| compound | space group | theory | formation energy [eV/atom] |
|---|---|---|---|
| orthorhombic Na<sub>9</sub>H<sub>4</sub>F<sub>5</sub> | Immm | HSE06+D3 | -1.8 |